compound, space group, functional, result
Cs3Eu2Cl7, I4/mmm, r²SCAN+rVV10, net magnetic moment μ 1.17 μB per atom
Sr4Ag3Au, Pmm2, r2SCAN, "CIE L* 80; CIELAB a* (+ red, − green) 2; yellowness (b*) 1; CIE 1976 a,b chroma 2"
MnCu8Zn6, R-3, r2SCAN, smallest copper–copper separation d_min 2.45 Å; nearest-neighbour bond length d(Cu–Zn) 2.46 Å; nearest-neighbour bond length d(Mn–Cu) 2.59 Å
Ta6AlSn, Pm-3, r2SCAN, heat of formation -0.11 eV/atom